Simulation summary

Task: estimate the MS-PBEl result for NdPdSb$_2$ [P4/nmm].
Answer: density of electronic states g(E) within roughly 0.4 eV on either side of the Fermi level 1.180 states/eV per atom, spin polarization P close to the Fermi level 49.54 % and maximum atom-resolved spin moment 2.817 μ_B

Task: estimate the HSEsol result for P$_{C}$ in LaCo$_3$CuC [P6/mmm] (1 out of 6).
Answer: density of electronic states g(E) within roughly 0.4 eV on either side of the Fermi level 0.343 states/eV per atom

Q: What does SCAN+rVV10 give for V$_{Ag}$[0] (8-fold site) in SrAg$_3$Al$_2$ [Cmcm] (supercell of 24 atoms)?
A: The density of electronic states g(E) within roughly 0.4 eV on either side of the Fermi level is 0.380 states/eV per atom.

Task: estimate the SOGGA result for Hg$_{Zn}$ in Zr$_4$Zn$_2$In$_5$ [P2/m] (16.7% Hg doping).
Answer: density of electronic states g(E) within roughly 0.4 eV on either side of the Fermi level 0.500 states/eV per atom

Task: estimate the HSE06 hybrid DFT result for F$_{O}$ in La$_5$Si$_3$O [P6$_3$/mcm] (1 out of 4).
Answer: density of electronic states g(E) within roughly 0.4 eV on either side of the Fermi level 0.449 states/eV per atom

Task: estimate the GFN1-xTB (tight binding) result for Bi$_{W}$ (site 2 of 2) in NbW$_2$MoS$_8$ [Pmm2] (1 out of 4) (remark: doubtful: it relaxed to a cell whose proportions differ from the given one's by over 8%).
Answer: density of electronic states g(E) within roughly 0.4 eV on either side of the Fermi level 0.530 states/eV per atom

Q: What does r²SCAN+SOC give for Ta substituting for Zr (site 1 of 4) in HfZr4MoN6 [P3m1] (1 in 16)?
A: The density of electronic states g(E) within roughly 0.4 eV on either side of the Fermi level is 0.332 states/eV per atom.

Task: estimate the DFT (PBEsol) result for V$_{C}$[0] (next to 2 Ta and 4 Ti) in TaTi$_4$C$_5$ [I4/m] (supercell of 30 atoms).
Answer: density of electronic states g(E) within roughly 0.4 eV on either side of the Fermi level 0.224 states/eV per atom

Q: What does HLE17 give for V$_{Al}$[0] in ZnAl [P4/nmm] (supercell of 32 atoms) (remark: doubtful)?
A: The density of electronic states g(E) within roughly 0.4 eV on either side of the Fermi level is 0.370 states/eV per atom.

Q: What does r2SCAN meta-GGA give for HfZr2TiC2N2 [C2/m]?
A: The density of electronic states g(E) within roughly 0.4 eV on either side of the Fermi level is 0.301 states/eV per atom and the enthalpy of mixing ΔH$_{mix}$ from the R-3m end members HfTi$_3$C$_2$N$_2$ and HfZr$_3$C$_2$N$_2$ is 35.67 meV per atom.

Q: What does rVV10 give for P$_{Se}$ (site 9 of 10) in TaTi$_2$Sn$_2$Se$_{10}$ [P3m1] (1 out of 30)?
A: The density of electronic states g(E) within roughly 0.4 eV on either side of the Fermi level is 0.451 states/eV per atom.

Q: What does r²SCAN+SOC give for Hg$_{In}$ in Y$_5$Ag$_2$In [I4/mcm] (1 out of 4)?
A: The density of electronic states g(E) within roughly 0.4 eV on either side of the Fermi level is 1.118 states/eV per atom.

Task: estimate the r2SCAN meta-GGA result for Cu$_{Ni}$ (next to 8 Al and 6 Ni) in RuNi$_3$Al$_4$ [P4/mmm] (1 out of 12).
Answer: density of electronic states g(E) within roughly 0.4 eV on either side of the Fermi level 0.434 states/eV per atom

Task: estimate the MVS result for Sn$_{Mg}$ in Mg$_2$PdNi [P4/mmm] (1 out of 16).
Answer: density of electronic states g(E) within roughly 0.4 eV on either side of the Fermi level 0.402 states/eV per atom

Q: What does OFR2 give for Sc substituting for Ta in ZrTaIr2Si2 [P21/m] (1 in 4)?
A: The density of electronic states g(E) within roughly 0.4 eV on either side of the Fermi level is 0.486 states/eV per atom.

Q: What does rev-vdW-DF2 give for CaPd6In6 [C2/m]?
A: The density of electronic states g(E) within roughly 0.4 eV on either side of the Fermi level is 0.470 states/eV per atom.